Relaxed structures from a DFT study of CH3CH adsorbed on Al/Cu-terminated η2-CuAl(001) (axes b < c < a)

They can include metastable forms and reference structures, such as a clean host or a free molecule. Learned potentials proposed many of the starting structures, and made any amorphous part.

A slab (Al60C2Cu55H4), relaxed in rev-vdW-DF2 with the first 80 atoms held:
121
Lattice="11.861 0 0 -5.7262 10.3872 0 0 0 27.5" pbc="T T F"
Al 3.222 1.439 6
Cu 5.719 1.651 6.026
Al -0.295 3.516 6
Cu 2.202 3.728 6.026
Al 8.048 5.594 6
Cu -1.315 5.806 6.026
Al 4.531 7.671 6
Cu 7.028 7.883 6.026
Al 1.013 9.749 6
Cu 3.511 9.961 6.026
Al 8.217 1.863 6.053
Al 4.699 3.94 6.053
Al 1.182 6.018 6.053
Al -2.335 8.095 6.053
Al 6.008 10.173 6.053
Cu 1.074 1.818 7.314
Cu 9.417 3.895 7.314
Cu 5.9 5.973 7.314
Cu 2.382 8.05 7.314
Cu -1.135 10.128 7.314
Cu 10.333 1.429 7.399
Cu 6.815 3.507 7.399
Cu 3.298 5.584 7.399
Cu -0.219 7.662 7.399
Cu -3.737 9.739 7.399
Al 5.745 1.694 8.638
Al 2.228 3.772 8.638
Al -1.29 5.849 8.638
Al 7.054 7.926 8.638
Al 3.536 10.004 8.638
Al 2.954 0.985 8.86
Al -0.563 3.063 8.86
Al 7.78 5.14 8.86
Al 4.263 7.217 8.86
Al 0.745 9.295 8.86
Al 0.163 0.276 9.083
Al 8.507 2.353 9.083
Al 4.989 4.431 9.083
Al 1.472 6.508 9.083
Al -2.046 8.586 9.083
Cu 7.436 0.541 10.321
Cu 3.919 2.618 10.321
Cu 0.401 4.696 10.321
Cu -3.116 6.773 10.321
Cu 5.227 8.851 10.321
Cu 4.834 0.152 10.406
Cu 1.317 2.229 10.406
Cu -2.201 4.307 10.406
Cu 6.143 6.384 10.406
Cu 2.625 8.462 10.406
Al 9.552 0.107 11.668
Cu 0.189 0.319 11.694
Al 2.686 0.531 11.72
Al 6.035 2.185 11.668
Cu 8.532 2.397 11.694
Al -0.832 2.608 11.72
Al 2.517 4.262 11.668
Cu 5.015 4.474 11.694
Al 7.512 4.686 11.72
Al -1 6.34 11.668
Cu 1.497 6.551 11.694
Al 3.995 6.763 11.72
Al -4.518 8.417 11.668
Cu -2.02 8.629 11.694
Al 0.477 8.841 11.72
Cu 7.404 0.486 12.982
Cu 3.886 2.564 12.982
Cu 0.369 4.641 12.982
Cu -3.148 6.718 12.982
Cu 5.195 8.796 12.982
Cu 4.802 0.097 13.067
Cu 1.284 2.175 13.067
Cu -2.233 4.252 13.067
Cu 6.111 6.33 13.067
Cu 2.593 8.407 13.067
Al 0.214 0.362 14.305
Al 8.557 2.44 14.305
Al 5.04 4.517 14.305
Al 1.523 6.595 14.305
Al -1.995 8.672 14.305
Al 5.789 1.76 14.532
Al 2.27 3.831 14.532
Al -1.243 5.919 14.534
Al 7.135 7.991 14.507
Al 3.5 10.021 14.609
Al -0.522 3.127 14.719
Al 4.299 7.211 14.706
Al 2.97 1.024 14.774
Al 7.81 5.182 14.752
Al 0.733 9.366 14.766
Cu 10.276 1.319 15.919
Cu 5.445 9.206 15.944
Cu 6.725 3.364 16.072
Cu 3.207 5.435 16.069
Cu -0.28 7.525 16.086
Cu -3.894 9.623 16.13
Cu 7.745 0.973 16.245
Cu 4.147 3.027 16.19
Cu 0.672 5.129 16.184
Cu -2.852 7.211 16.172
Al 8.934 3.039 17.111
Al 5.4 5.143 17.117
Al 1.95 7.283 17.125
Al -1.626 9.295 17.11
Cu -0.489 3.181 17.201
Cu 4.364 7.378 17.192
Cu 2.969 1.088 17.299
Al 5.507 1.292 17.303
Al 1.915 3.257 17.262
Cu 7.869 5.296 17.25
Al -1.513 5.445 17.294
Al 6.813 7.571 17.276
Cu 0.91 9.468 17.279
Al 0.233 0.698 17.605
Al 3.6 9.812 17.634
C 10.72 0.067 18.993
H 5.351 9.527 19.482
H 9.921 2.027 19.567
C 10.284 1.092 20.039
H 9.464 0.72 20.677
H -0.751 1.389 20.708

A slab (Al60C2Cu55H4), relaxed in rev-vdW-DF2 with the first 80 atoms held:
121
Lattice="11.861 0 0 -5.7262 10.3872 0 0 0 27.5" pbc="T T F"
Al 3.222 1.439 6
Cu 5.719 1.651 6.026
Al -0.295 3.516 6
Cu 2.202 3.728 6.026
Al 8.048 5.594 6
Cu -1.315 5.806 6.026
Al 4.531 7.671 6
Cu 7.028 7.883 6.026
Al 1.013 9.749 6
Cu 3.511 9.961 6.026
Al 8.217 1.863 6.053
Al 4.699 3.94 6.053
Al 1.182 6.018 6.053
Al -2.335 8.095 6.053
Al 6.008 10.173 6.053
Cu 1.074 1.818 7.314
Cu 9.417 3.895 7.314
Cu 5.9 5.973 7.314
Cu 2.382 8.05 7.314
Cu -1.135 10.128 7.314
Cu 10.333 1.429 7.399
Cu 6.815 3.507 7.399
Cu 3.298 5.584 7.399
Cu -0.219 7.662 7.399
Cu -3.737 9.739 7.399
Al 5.745 1.694 8.638
Al 2.228 3.772 8.638
Al -1.29 5.849 8.638
Al 7.054 7.926 8.638
Al 3.536 10.004 8.638
Al 2.954 0.985 8.86
Al -0.563 3.063 8.86
Al 7.78 5.14 8.86
Al 4.263 7.217 8.86
Al 0.745 9.295 8.86
Al 0.163 0.276 9.083
Al 8.507 2.353 9.083
Al 4.989 4.431 9.083
Al 1.472 6.508 9.083
Al -2.046 8.586 9.083
Cu 7.436 0.541 10.321
Cu 3.919 2.618 10.321
Cu 0.401 4.696 10.321
Cu -3.116 6.773 10.321
Cu 5.227 8.851 10.321
Cu 4.834 0.152 10.406
Cu 1.317 2.229 10.406
Cu -2.201 4.307 10.406
Cu 6.143 6.384 10.406
Cu 2.625 8.462 10.406
Al 9.552 0.107 11.668
Cu 0.189 0.319 11.694
Al 2.686 0.531 11.72
Al 6.035 2.185 11.668
Cu 8.532 2.397 11.694
Al -0.832 2.608 11.72
Al 2.517 4.262 11.668
Cu 5.015 4.474 11.694
Al 7.512 4.686 11.72
Al -1 6.34 11.668
Cu 1.497 6.551 11.694
Al 3.995 6.763 11.72
Al -4.518 8.417 11.668
Cu -2.02 8.629 11.694
Al 0.477 8.841 11.72
Cu 7.404 0.486 12.982
Cu 3.886 2.564 12.982
Cu 0.369 4.641 12.982
Cu -3.148 6.718 12.982
Cu 5.195 8.796 12.982
Cu 4.802 0.097 13.067
Cu 1.284 2.175 13.067
Cu -2.233 4.252 13.067
Cu 6.111 6.33 13.067
Cu 2.593 8.407 13.067
Al 0.214 0.362 14.305
Al 8.557 2.44 14.305
Al 5.04 4.517 14.305
Al 1.523 6.595 14.305
Al -1.995 8.672 14.305
Al 5.79 1.765 14.537
Al 2.269 3.836 14.523
Al -1.221 5.916 14.503
Al 3.58 10.08 14.526
Al 7.044 7.94 14.61
Al 4.248 7.28 14.741
Al 2.986 1.031 14.759
Al -0.534 3.118 14.758
Al 7.846 5.18 14.815
Al 0.767 9.347 14.759
Cu -2.872 7.179 16.024
Cu 10.251 1.299 16.07
Cu 6.743 3.378 16.089
Cu 3.212 5.437 16.059
Cu -0.306 7.513 16.098
Cu -3.813 9.582 16.083
Cu 7.702 0.975 16.181
Cu 4.184 3.057 16.176
Cu 0.664 5.131 16.174
Cu 5.503 9.299 16.199
Al 0.59 1.001 17.119
Al 8.924 3.072 17.148
Al 5.436 5.189 17.094
Al 1.921 7.229 17.108
Al -1.629 9.284 17.133
Cu 4.388 7.37 17.234
Cu 3.051 1.14 17.263
Al 5.52 1.306 17.309
Cu -0.474 3.229 17.264
Al 2.004 3.388 17.302
Al -1.527 5.477 17.28
Cu 0.842 9.447 17.264
Al 3.326 9.611 17.311
Cu 7.902 5.316 17.394
Al 6.859 7.67 17.573
C 7.813 6.683 18.972
H -3.051 7.095 19.203
H 6.1 5.796 19.998
C 7.139 6.108 20.205
H 7.667 5.222 20.6
H 7.101 6.851 21.022

A slab (Al60C2Cu55H4), relaxed in rev-vdW-DF2 with the first 80 atoms held:
121
Lattice="11.861 0 0 -5.7262 10.3872 0 0 0 27.5" pbc="T T F"
Al 3.222 1.439 6
Cu 5.719 1.651 6.026
Al -0.295 3.516 6
Cu 2.202 3.728 6.026
Al 8.048 5.594 6
Cu -1.315 5.806 6.026
Al 4.531 7.671 6
Cu 7.028 7.883 6.026
Al 1.013 9.749 6
Cu 3.511 9.961 6.026
Al 8.217 1.863 6.053
Al 4.699 3.94 6.053
Al 1.182 6.018 6.053
Al -2.335 8.095 6.053
Al 6.008 10.173 6.053
Cu 1.074 1.818 7.314
Cu 9.417 3.895 7.314
Cu 5.9 5.973 7.314
Cu 2.382 8.05 7.314
Cu -1.135 10.128 7.314
Cu 10.333 1.429 7.399
Cu 6.815 3.507 7.399
Cu 3.298 5.584 7.399
Cu -0.219 7.662 7.399
Cu -3.737 9.739 7.399
Al 5.745 1.694 8.638
Al 2.228 3.772 8.638
Al -1.29 5.849 8.638
Al 7.054 7.926 8.638
Al 3.536 10.004 8.638
Al 2.954 0.985 8.86
Al -0.563 3.063 8.86
Al 7.78 5.14 8.86
Al 4.263 7.217 8.86
Al 0.745 9.295 8.86
Al 0.163 0.276 9.083
Al 8.507 2.353 9.083
Al 4.989 4.431 9.083
Al 1.472 6.508 9.083
Al -2.046 8.586 9.083
Cu 7.436 0.541 10.321
Cu 3.919 2.618 10.321
Cu 0.401 4.696 10.321
Cu -3.116 6.773 10.321
Cu 5.227 8.851 10.321
Cu 4.834 0.152 10.406
Cu 1.317 2.229 10.406
Cu -2.201 4.307 10.406
Cu 6.143 6.384 10.406
Cu 2.625 8.462 10.406
Al 9.552 0.107 11.668
Cu 0.189 0.319 11.694
Al 2.686 0.531 11.72
Al 6.035 2.185 11.668
Cu 8.532 2.397 11.694
Al -0.832 2.608 11.72
Al 2.517 4.262 11.668
Cu 5.015 4.474 11.694
Al 7.512 4.686 11.72
Al -1 6.34 11.668
Cu 1.497 6.551 11.694
Al 3.995 6.763 11.72
Al -4.518 8.417 11.668
Cu -2.02 8.629 11.694
Al 0.477 8.841 11.72
Cu 7.404 0.486 12.982
Cu 3.886 2.564 12.982
Cu 0.369 4.641 12.982
Cu -3.148 6.718 12.982
Cu 5.195 8.796 12.982
Cu 4.802 0.097 13.067
Cu 1.284 2.175 13.067
Cu -2.233 4.252 13.067
Cu 6.111 6.33 13.067
Cu 2.593 8.407 13.067
Al 0.214 0.362 14.305
Al 8.557 2.44 14.305
Al 5.04 4.517 14.305
Al 1.523 6.595 14.305
Al -1.995 8.672 14.305
Al 5.782 1.773 14.53
Al 2.277 3.842 14.531
Al -1.264 5.909 14.539
Al 3.575 10.06 14.534
Al 7.082 7.979 14.565
Al 7.775 5.174 14.697
Al 4.296 7.23 14.7
Al 2.988 1.043 14.775
Al -0.531 3.115 14.752
Al 0.776 9.348 14.752
Cu 10.262 1.293 16.053
Cu 6.721 3.386 16.08
Cu 3.235 5.445 16.082
Cu -0.306 7.535 16.051
Cu -3.815 9.608 16.1
Cu 7.682 0.983 16.152
Cu 4.179 3.061 16.209
Cu 0.667 5.126 16.154
Cu -2.857 7.232 16.192
Cu 5.498 9.302 16.19
Al 0.584 0.999 17.145
Al 8.93 3.014 17.147
Cu 7.989 5.238 17.117
Al 1.847 7.201 17.141
Cu 4.26 7.44 17.124
Al -1.616 9.303 17.143
Cu 3.05 1.148 17.285
Al 5.53 1.319 17.321
Cu -0.473 3.226 17.264
Al 2.003 3.402 17.323
Al 5.349 5.049 17.325
Al -1.46 5.502 17.34
Cu 0.847 9.452 17.265
Al 3.313 9.686 17.333
Al 6.874 7.64 17.401
C 6.12 6.295 18.745
H 7.011 5.769 19.16
H 4.345 7.298 19.605
C 5.253 6.767 19.934
H 4.921 5.915 20.551
H 5.806 7.459 20.59

A slab (Al60C2Cu55H4), relaxed in rev-vdW-DF2 with the first 80 atoms held:
121
Lattice="11.861 0 0 -5.7262 10.3872 0 0 0 27.5" pbc="T T F"
Al 3.222 1.439 6
Cu 5.719 1.651 6.026
Al -0.295 3.516 6
Cu 2.202 3.728 6.026
Al 8.048 5.594 6
Cu -1.315 5.806 6.026
Al 4.531 7.671 6
Cu 7.028 7.883 6.026
Al 1.013 9.749 6
Cu 3.511 9.961 6.026
Al 8.217 1.863 6.053
Al 4.699 3.94 6.053
Al 1.182 6.018 6.053
Al -2.335 8.095 6.053
Al 6.008 10.173 6.053
Cu 1.074 1.818 7.314
Cu 9.417 3.895 7.314
Cu 5.9 5.973 7.314
Cu 2.382 8.05 7.314
Cu -1.135 10.128 7.314
Cu 10.333 1.429 7.399
Cu 6.815 3.507 7.399
Cu 3.298 5.584 7.399
Cu -0.219 7.662 7.399
Cu -3.737 9.739 7.399
Al 5.745 1.694 8.638
Al 2.228 3.772 8.638
Al -1.29 5.849 8.638
Al 7.054 7.926 8.638
Al 3.536 10.004 8.638
Al 2.954 0.985 8.86
Al -0.563 3.063 8.86
Al 7.78 5.14 8.86
Al 4.263 7.217 8.86
Al 0.745 9.295 8.86
Al 0.163 0.276 9.083
Al 8.507 2.353 9.083
Al 4.989 4.431 9.083
Al 1.472 6.508 9.083
Al -2.046 8.586 9.083
Cu 7.436 0.541 10.321
Cu 3.919 2.618 10.321
Cu 0.401 4.696 10.321
Cu -3.116 6.773 10.321
Cu 5.227 8.851 10.321
Cu 4.834 0.152 10.406
Cu 1.317 2.229 10.406
Cu -2.201 4.307 10.406
Cu 6.143 6.384 10.406
Cu 2.625 8.462 10.406
Al 9.552 0.107 11.668
Cu 0.189 0.319 11.694
Al 2.686 0.531 11.72
Al 6.035 2.185 11.668
Cu 8.532 2.397 11.694
Al -0.832 2.608 11.72
Al 2.517 4.262 11.668
Cu 5.015 4.474 11.694
Al 7.512 4.686 11.72
Al -1 6.34 11.668
Cu 1.497 6.551 11.694
Al 3.995 6.763 11.72
Al -4.518 8.417 11.668
Cu -2.02 8.629 11.694
Al 0.477 8.841 11.72
Cu 7.404 0.486 12.982
Cu 3.886 2.564 12.982
Cu 0.369 4.641 12.982
Cu -3.148 6.718 12.982
Cu 5.195 8.796 12.982
Cu 4.802 0.097 13.067
Cu 1.284 2.175 13.067
Cu -2.233 4.252 13.067
Cu 6.111 6.33 13.067
Cu 2.593 8.407 13.067
Al 0.214 0.362 14.305
Al 8.557 2.44 14.305
Al 5.04 4.517 14.305
Al 1.523 6.595 14.305
Al -1.995 8.672 14.305
Al 5.787 1.755 14.525
Al 2.299 3.849 14.489
Al 7.096 8.004 14.525
Al 3.581 10.075 14.535
Al -1.293 5.859 14.612
Al 7.763 5.199 14.73
Al 2.977 1.044 14.755
Al -0.487 3.113 14.85
Al 4.288 7.27 14.756
Al 0.777 9.34 14.763
Cu 10.261 1.299 16.081
Cu 6.731 3.358 16.059
Cu 0.646 5.109 16.061
Cu 3.217 5.439 16.082
Cu -0.298 7.506 16.091
Cu -3.825 9.614 16.07
Cu 7.704 0.98 16.183
Cu 4.185 3.05 16.165
Cu -2.848 7.225 16.183
Cu 5.49 9.286 16.182
Al 8.968 3.119 17.081
Al 5.433 5.149 17.107
Al 1.891 7.205 17.132
Al -1.623 9.309 17.119
Al 0.57 1.001 17.157
Al 1.997 3.389 17.239
Cu 7.899 5.293 17.212
Cu 3.042 1.147 17.258
Al 5.521 1.309 17.303
Cu 4.359 7.37 17.262
Al 6.841 7.533 17.308
Cu 0.841 9.449 17.267
Al 3.312 9.616 17.311
Cu -0.448 3.25 17.481
Al -1.49 5.621 17.572
C -0.753 4.589 19.054
H 1.267 5.39 19.334
H -1.579 4.186 19.665
C 0.443 4.939 19.919
H 0.867 4.062 20.441
H 0.168 5.671 20.701
